When a zinc monovacancy in AgGaS5Zn3 (space group #1) (Wyckoff position 1a (0.01, 0.79, 0.41)) is calculated with r2SCAN with HSE06 band edges (remark: further charges may be stable), the ZPL energy for electron capture by the -1 charge state is 1.82 eV, the structural relaxation energy after a defect of charge -1 captures an electron is 0.28 eV, the average vibrational quantum for electron capture by a centre of charge -1 is 30 meV, the lower bound to the Huang-Rhys S factor for electron capture at a centre in charge state -1 is 9.2, the classical activation energy for non-radiative electron capture by a centre of charge -1 is 2.17 eV and the photoluminescence peak energy for radiative recombination of a conduction-band electron with the defect in charge state -1 is 1.55 eV.

When the (110) face of bcc Cs (half a plane of Cs termination above Cs) is calculated with r2SCAN, the work function Φ is 1.89 eV. In the lab, it shows a work function of 2.18 eV (bcc, single crystal, (110) face).

We ran HSE06 on Sm on Ca's site in CaYCuTeSe2 (space group Cmcm) (remark: 4f levels left out) and found that its E(0/+) - E_VBM is 1.42 eV and its E_CBM - E(0/+) is 0.04 eV.

When the (10-11) surface of Pt3CuAg2 (space group P-3m1) (ending in half a plane of Cu over Pt) is calculated with r2SCAN, the specific surface energy is 1.53 J m⁻².

When the (10-10) surface of CoSc7Cl12 (space group R-3) (ending in Cl over Cl, half a plane of Sc2Cl2, ScCl, Cl, ScCl and CoSc, from the bulk band edges) is calculated with r2SCAN, the ionization potential (IP) is 4.17 eV.

We ran HSE06 on the (010) face of F2OSn2 (space group #12) (Sn termination above 2 F, from the bulk band edges) and found that its ionization potential (IP) is 5.86 eV.

When a neutral tin monovacancy in MoO4Sn (space group #109) (under tin-rich conditions) is calculated with r2SCAN, the energy of formation with atoms fixed at their unrelaxed positions is 6.57 eV and the change in total magnetization is -4 μ_B.

When the (001) face of As3Ba3OTa (space group #62) (Ba3As termination above 2 As) is calculated with r2SCAN+rVV10, the shift of the outer As atoms toward the vacuum, relative to the slab midplane is 0.05 angstrom.

We ran r2SCAN with HSE06 band edges on a lithium dopant on a beryllium site in Al2BeN4Si (space group #121) (remark: further charges may be stable) and found that its no. of unpaired electrons for defect charge 0 is 1 and its no. of unpaired electrons for defect charge -1 is 0.00.

We ran HSE06 on the (10-11) face of HfO6Sr4 (space group #167) (O termination above 2 Sr, from the bulk band edges) and found that its electron affinity χ is -0.88 eV.

We ran r2SCAN on the (001) face of B6Gd2Re3 (space group #15) (Gd termination above B and, on the other side, Re termination above Gd) and found that its mean surface excess energy per unit area is 2.71 J m⁻² and its azimuthally averaged mean surface stress (tensile > 0) is 1.7 N/m.

We ran r2SCAN+rVV10 with HSE06 band edges on a carbon dopant on a phosphorus site in BaCaP2Zn (space group #36) (Wyckoff position 4a (0, 0.16, 0.55)) and found that its no. of unpaired electrons for defect charge 0 is 1 and its no. of unpaired electrons for defect charge -1 is 0.00.